When orthorhombic Sr$_2$Ge (temperature: 600) is calculated with Boltzmann equation in r2SCAN, the mean lattice thermal conductivity at 600 K by the Boltzmann equation in r2SCAN is 0.71 W/(m K), the lattice thermal conductivity in its worst direction at 600 K by the Boltzmann equation in r2SCAN is 0.68 W/(m K), the ratio of the best direction's lattice thermal conductivity to the worst's at 600 K by the Boltzmann equation in r2SCAN is 1.10, the mean width of the phonons, as a share of their frequency, at 600 K by the Boltzmann equation in r2SCAN is 5.75 % and the share of the lattice thermal conductivity that is tunnelling between modes at 600 K by the Boltzmann equation in r2SCAN is 33.70 %.
We ran Boltzmann equation in r2SCAN on HfMoO$_4$ (No. 12) (temperature: 600) (remark: without scattering by electrons) and found that its mean lattice thermal conductivity at 600 K by the Boltzmann equation in r2SCAN is 3.44 W/(m K), its lattice thermal conductivity in its worst direction at 600 K by the Boltzmann equation in r2SCAN is 2.31 W/(m K) and its ratio of the best direction's lattice thermal conductivity to the worst's at 600 K by the Boltzmann equation in r2SCAN is 1.91.
We ran Boltzmann equation in r2SCAN+rVV10 on zinc-blende InAs (No. 216) (temperature: 600) and found that its mean lattice thermal conductivity at 600 K by the Boltzmann equation in r2SCAN is 10.71 W/(m K), its lattice thermal conductivity in its worst direction at 600 K by the Boltzmann equation in r2SCAN is 10.71 W/(m K), its ratio of the best direction's lattice thermal conductivity to the worst's at 600 K by the Boltzmann equation in r2SCAN is 1.00 and its mean width of the phonons, as a share of their frequency, at 600 K by the Boltzmann equation in r2SCAN is 2.32 %.
We ran Boltzmann equation in r2SCAN on chalcopyrite BeSiAs$_2$ (No. 122) (temperature: 600) and found that its mean lattice thermal conductivity at 600 K by the Boltzmann equation in r2SCAN is 48.86 W/(m K), its lattice thermal conductivity in its worst direction at 600 K by the Boltzmann equation in r2SCAN is 48.63 W/(m K), its ratio of the best direction's lattice thermal conductivity to the worst's at 600 K by the Boltzmann equation in r2SCAN is 1.01, its mean width of the phonons, as a share of their frequency, at 600 K by the Boltzmann equation in r2SCAN is 0.62 % and its share of the lattice thermal conductivity that is tunnelling between modes at 600 K by the Boltzmann equation in r2SCAN is 0.85 %.